## Ag2MnGeTe4 in I-42m, neutral Te-on-Mn antisite, 32-atom cell, from the pure elements
GGA-PBEsol results
defect formation energy: 1.25 eV

## Ag4GeSb3Te8 in R-3m, neutral Ge-on-Te antisite (next to 3 Ag and 3 Sb), 32-atom cell, from the pure elements
optB86b-vdW results
remark: doubtful: it includes the strain energy of another functional's geometry
defect formation energy: 0.98 eV

## Ni2Si3 in P6_3/mmc, neutral missing nickel atom (v_Ni), 40-atom supercell, Si-rich conditions
r²SCAN results
defect formation energy: 1.34 eV

## Ca8As5P in I-4, neutral As interstitial, 28-atom cell, from the pure elements
HSE results
remark: doubtful: it includes the strain energy of another functional's geometry
defect formation energy: -0.26 eV

## WSSe in Pnma, neutral missing tungsten atom (v_W), 24-site supercell, all Δμ = 0 relative to the elemental phases
SCAN results
remark: doubtful: it includes the strain energy of another functional's geometry
defect formation energy: 5.02 eV

## MgAuF5 in P-1, neutral missing gold atom (v_Au), 28-site supercell, all Δμ = 0 relative to the elemental phases
WC results
remark: doubtful: it includes the strain energy of another functional's geometry
defect formation energy: 5.57 eV

## NbVRu2 in P4/mmm, neutral missing niobium atom (Va_Nb), 32-site supercell, all Δμ = 0 relative to the elemental phases
TM results
remark: doubtful: it includes the strain energy of another functional's geometry
defect formation energy: 3.09 eV

## MgCdZn2Se4 in P3m1, neutral magnesium antisite on the cadmium site (Mg_Cd), 32-site supercell, all Δμ = 0 relative to the elemental phases
GGA-PBEsol results
defect formation energy: -1.35 eV

## YAgS2 in P3m1, neutral sulfur antisite on the silver site (S_Ag), 36-site supercell, all Δμ = 0 relative to the elemental phases
SevenNet-0 (machine-learned potential) results
remark: doubtful: a label or description may not fit the structure that was computed
defect formation energy: 0.96 eV

## Ta5NbMo6 in Immm, neutral niobium antisite on the tantalum site (Nb_Ta) (site 2 of 3), 24-site supercell, all Δμ = 0 relative to the elemental phases
GGA-PBEsol results
defect formation energy: 0.12 eV

## HfTiMo2N2 in Pm, neutral missing hafnium atom (v_Hf), 24-site supercell, all Δμ = 0 relative to the elemental phases
HSE results
remark: doubtful: it includes the strain energy of another functional's geometry
defect formation energy: 2.55 eV

## Cd3Zn4S7 in Cm, neutral missing zinc atom (v_Zn) (site 2 of 4), 28-site supercell, all Δμ = 0 relative to the elemental phases
HSE results
remark: doubtful: it includes the strain energy of another functional's geometry
defect formation energy: 5.23 eV